bare Ru(0001), reaction RuO4 → RuO3* + O* at a full inhibitor layer of benzenethiol (bound by PhSH → C6H5* + S* + ½ H2; 1.9 per nm²), 1.57 nm² cell
functional: r2SCAN+rVV10
remark: not checked against measurements; other bonds change too
reaction energy with the products still adsorbed, referenced to the separated reactants: -4.76 eV

HfO2/SiO2 on Si(001) (model 2), Si dangling bond (backed by two Si and one O) (charge 0; spin moment 1 μB; 0.6 Å into the Si from the Si/SiO2 interface at the channel's upper face; nearest its centre are Si at 0.0 Å, O at 1.7 Å and Si at 2.3 Å) in a stack
functional: PBEsol on HSE06 geometries
remark: atoms' shifts narrowly missed their lab check; one small model of the interface
initial-state contribution to the defect-induced O 1s binding-energy shift of an atom 3.8 Å from the defect's center: 0.00 eV
initial-state contribution to the defect-induced Si 2p binding-energy shift of an atom 3.8 Å from the defect's center: 0.00 eV
average initial-state Si 2p BE shift due to the defect for 3 atoms 3.9 Å from its center: 0.00 eV
initial-state contribution to the defect-induced O 1s binding-energy shift of an atom 4.0 Å from the defect's center: 0.00 eV
initial-state contribution to the defect-induced O 1s binding-energy shift of an atom 4.2 Å from the defect's center: 0.02 eV
initial-state contribution to the defect-induced Si 2p binding-energy shift of an atom 4.2 Å from the defect's center: 0.01 eV